{"formula": "SrAuBi", "sg": "P-6m2", "case": "(11-20) surface, 11.9 Å film", "xc": "GGA-PBEsol", "remark": "doubtful", "work function [eV]": 3.45}
{"formula": "alpha-MoB2", "sg": "P6/mmm", "case": "N replacing B (NB), N doping level: 12.5%", "xc": "PBEsol+DMFT", "largest lasting moment of a d shell in the paramagnet [μB]": 0.112, "largest instantaneous moment of a d shell [μB]": 1.745}
{"formula": "CsCl-type SmTl", "xc": "GGA-PBEsol", "density of states within about 0.2 eV of the Fermi level [states/eV per atom]": 5.050, "mean Fermi velocity [10⁵ m/s]": 0.774, "spin polarisation near the Fermi level [%]": 88.39, "largest spin moment on one atom [μB]": 5.735}
{"formula": "Rb4CdP2", "sg": "R-3m", "xc": "N12-SX", "calculated band gap [eV]": 1.36}
{"formula": "Cd2Hg8Se3S5Te2", "sg": "C2", "xc": "Stillinger-Weber (force field)", "volume [Å³ per atom]": 27.5}
{"formula": "MgCo6GaC2", "sg": "Fm-3m", "case": "neutral Co on the Mg site (CoMg), 40-atom simulation cell", "xc": "DFT-LDA", "density of states within about 0.4 eV of the Fermi level [states/eV per atom]": 0.944, "spin polarisation near the Fermi level [%]": -19.73, "largest spin moment on one atom [μB]": 2.101}
{"formula": "Sr5Ge2Sb", "sg": "Fmmm", "case": "neutral Sr-site vacancy (VSr) (14-fold site), 32-atom simulation cell", "xc": "r²SCAN", "density of states within about 0.4 eV of the Fermi level [states/eV per atom]": 0.353}
{"formula": "Co2Pd3Pt5Cu6", "sg": "P1", "xc": "HSE", "calculated band gap [eV]": 0.00}